r²SCAN+rVV10 run on Br₆Cs₂Ni (Fm-3m, cubic) finished: net spin moment = 0.00 μ_B/atom
r²SCAN+rVV10 run on Cs₂MgS₄Sn (C2, monoclinic) finished: volume per atom = 32.7 Å³ per atom
DFT (r2SCAN) run on CrH₃Na (Pnma, orthorhombic) finished: ΔEf = -0.11 eV per atom
DFT (r2SCAN) run on CaTiVO5 (Pmn21) finished: ΔEf = -3.15 eV per atom
PBE against the same structure run on BCU (Pnma, orthorhombic), compare: structure finished: PBE energy relative to the lower-energy structure reported in the trial = 21 meV atom⁻¹
r²SCAN+rVV10 run on AsRhTe (Pmn2₁, orthorhombic) finished: ΔEf = -0.55 eV per atom
DFT (r2SCAN) run on AsClHfO₄ (P2₁/m, monoclinic) finished: volume per atom = 14.0 Å³ per atom
DFT (r2SCAN) run on LuRbSe₃Zn (Cmcm, orthorhombic) finished: volume per atom = 28.0 Å³ per atom
DFT (r2SCAN) run on Cr₂Li₂O₈Pd (P-1, triclinic) finished: volume per atom = 12.2 Å³ per atom
PBEsol+DMFT at 600 K with a fixed double counting, paramagnetic run on YFe2Si2 (I4/mmm), double counting: fixed, kelvin: 600 finished: DMFT bandgap Eg in the PM phase = 0.0 eV, m*/m_band (DMFT) = 2.6, Sommerfeld parameter γ per f.u. in dynamical mean-field theory (DMFT) = 41.8 mJ/(mol K²), largest long-lived local moment along one axis in paramagnetic DMFT = 1.3 Bohr magnetons, largest unscreened (instantaneous) local moment along one axis within DMFT = 2.07 Bohr magnetons
r²SCAN+rVV10 run on ordered Mg₀.₅Zn₀.₅S (R-3m, rhombohedral) finished: theoretical band gap = 1.74 eV
r²SCAN+rVV10 run on AsTl (C2/m, monoclinic) finished: density ρ = 8.52 g/cm3, decomposition energy ΔEd (compound minus competing phases) = 21 meV atom⁻¹, cohesive energy of the solid = 2.71 eV per atom, total density of states (TDOS) at EF = 0.28 per eV per atom
a learned potential, which relaxed it where DFT didn't run on Sr2Pt3Ge (P63/mmc) finished: MLIP-optimized volume = 19.53 Å³ per atom, ML-potential formation energy at its own relaxed geometry = -0.756 eV per atom, MLIP hull distance at the MLIP-optimized geometry = 91 meV atom⁻¹
r²SCAN+U run on Cs₂FeO₄Ti (Cmc2₁, orthorhombic) finished: theoretical band gap = 2.81 eV
r²SCAN+U+rVV10 run on KMnO₂ (Cmc2₁, orthorhombic) finished: maximum on-site magnetic moment = 3.33 Bohr magnetons, Js = 0.00 T, energy by which FM order is favored over the best competing order = -42 meV per magnetic atom
DFT (PBE) run on vacancy-ordered double perovskite I₆PtRb₂ finished: net spin moment = 0.00 μ_B/atom
DFT (r2SCAN) run on F₄MnRb₂ (I4/mmm, tetragonal) finished: net spin moment = 0.00 μ_B/atom
DFT (r2SCAN) run on ordered Cd₀.₇₅Zn₀.₂₅ (R-3m, rhombohedral) finished: net spin moment = 0.00 μ_B/atom
DFT (r2SCAN) run on GaPSi₂ (Pmm2, orthorhombic) finished: ΔEf = -0.25 eV per atom
optB86b-vdW run on BaBi₄Se₃Te₄ (P-3m1, trigonal) finished: volume per atom = 33.2 Å³ per atom
PBEsol+DMFT at 600 K with a fixed double counting run on β-BFe finished: magnetic-ion contribution to the states at the poorer edge of the DMFT gap (0 if there is no gap or a wide band sets it) = 0.0 %
r²SCAN+rVV10 run on Tl2PbSnS4 (Cc) finished: volume per atom = 26.9 Å³ per atom
r²SCAN+U run on Cl₆CrCs₂Ti (P2₁/c, monoclinic) finished: density ρ = 3.32 g/cm3, decomposition energy ΔEd (compound minus competing phases) = 2 meV atom⁻¹
DFT (r2SCAN) run on CaLi₂MgN₂ (P2₁/m, monoclinic) finished: density ρ = 2.41 g/cm3, cohesive energy of the solid = 3.50 eV per atom